Computed values

* Sc2S2O6ClF [Pm]: DFT-r2SCAN mean distance between the sulfur site and the 3 closest atoms 1.544 Å